DFT results

Formula	Case	Theory	Remark	Result
non-crystalline In–Ga–Zn oxide with [In]:[Ga]:[Zn] = 1:4:1	O atom (bonded to 2 In, 1 Ga and 1 Zn; 2.88 Å from the defect) at an O vacancy holding one H (charge -1; as H on metal; the missing O was bonded to 2 Ga and 1 Zn; nearest metals Ga at 1.5 Å, Ga at 1.5 Å, Zn at 2.1 Å, Zn at 3.5 Å and Zn at 3.6 Å)	r²SCAN	not checked against measurements; a learned potential made the glass; metals trap two of the electrons, and in HSE06 such forms are almost never as stable as charge +1; without the cell's charged background, about 0.2 eV higher per unit of positive charge; with the core hole its sign may differ	initial-state chemical shift of the O 1s binding energy from its mean in the defect-free film 0.10 eV; initial-state O 1s core-level binding energy shift relative to the same atom in the defect-free structure -0.15 eV
lone Ag adatom on 3% biaxially compressed Ru(0001)	-	r²SCAN+rVV10	this method missed its lab check on metal adatoms	adatom adsorption energy, E_ads = E(slab+atom) − E(slab) − E(atom) -2.969 eV
β-Ga2O3	Bi substituting for Ga, Ga site with 6 O ligands, mean bond length 2.00 Å, net spin moment 1 μB when the charge is +1 and 0 μB when it is 0	r²SCAN + one-dimensional multiphonon theory with HSE06 coupling	the host also self-traps holes; such values missed their lab check badly, and real capture can be far faster	direct multiphonon-emission cross section for valence-band hole capture at 300 K, q = 0 1.2e-17 cm²
zincblende SiGe	complex of O at an interstitial site and O at an interstitial site, an ordered alloy, charge 0, Cs symmetry, local vibrational mode: the 3rd highest of 7, shared by the defect's O and O	HSE06 at r²SCAN's lattice	-	harmonic vibrational frequency (64-site supercell, single k-point) 606 cm⁻¹
amorphous In-Zn-O with In:Zn = 1:1	O atom (bonded to 4 In; 3.15 Å from the defect) at interstitial H (charge -1; as H on metal; nearest metals In at 1.9 Å, In at 2.0 Å, In at 2.6 Å, In at 3.2 Å and In at 3.5 Å)	LAK on r²SCAN geometries	such values missed their lab check; a learned potential made the glass; usually not the lowest form at this charge	¹⁷O QCC (C_Q) -1.90 MHz
elementary step HCOOH* → CHOH* + O* on N(CH3)2-covered Mo(110) with 4.5 preadsorbed N(CH3)2 per nm²	lateral cell area: 1.12 nm²	optB88-vdW//rev-vdW-DF2	the same calculation in rev-vdW-DF2 missed its lab check on clean surfaces' barriers; the layer rearranges into a higher form than its reference, and a lower one may exist; any barrier to entering the layer is left out	transition-state level on the energy profile, with the gas-phase reactant as zero -0.76 eV
Si	Tc at a substitutional site, net magnetization 1 μB (q = 0), 0 μB (q = -1)	DD-r²SCAN + one-dimensional multiphonon theory with HSE06 coupling	from an extrapolated curve; other routes probably dominate; such values missed their lab check badly, and real capture can be far faster	direct multiphonon-emission cross section for valence-band hole capture at 300 K, q = -1 8e-24 cm²
Q³ α-cristobalite SiO2(101) surface (4.9 SiOH nm⁻²)	band of the bend of OH bonded to Si and Ta (mixed with the Si-O stretch of OH bonded to Si and Ta; motion of the slab's own bonds; one mode per cell) at the reacting site before the step Ta-O-H* + HfCl4 → Ta-O-HfCl3* + HCl (earlier: TaCl5 binds at O-H and loses Cl as HCl, then H2O replaces the grafted group's Cl with OH, releasing HCl (four times)), A_cell = 1.6 nm²	rev-vdW-DF2	such values missed their lab check in r2SCAN+rVV10	harmonic wavenumber 901 cm⁻¹